* electron-impact fragmentation of GeClBr gas into the cation GeCl⁺ and the atomic anion Br⁻: ωB97M-V//ωB97X-D3(BJ) (remark: not checked against measurements) 0 K thermochemical threshold energy 7.46 eV
* gaseous Al(NEtMe)3, name: tris(ethylmethylamido)aluminium: ωB97M-V//ωB97X-D3(BJ) vertical ionization energy 7.81 eV